{"formula": "CoFeGe2", "sg": "P21, monoclinic", "case": "(201) surface plane", "xc": "r²SCAN", "surface energy per unit area [J m-2]": 1.27}
{"formula": "TiSiSe3", "sg": "C2/m", "xc": "r2SCAN+rVV10", "crystallographic density Dx [g cm⁻³]": 4.53, "energy of cohesion [eV/atom]": 4.46}